Calculated properties

1. B2 NiMn, -1.6% uniaxial strain along [110]: r²SCAN DOS near EF (about ±0.2 eV) 0.477 states/eV per atom, mean carrier speed at the Fermi energy 4.495 10⁵ m/s, spin polarization P close to the Fermi level -32.56 %, maximum local spin moment 3.852 μ_B, strain energy 1.487 meV per atom, uniaxial stress σ (positive in tension) -1.581 GPa
2. Ti₂NP (space group R3m, No. 160): HSE12 DOS near EF (about ±0.2 eV) 0.089 states/eV per atom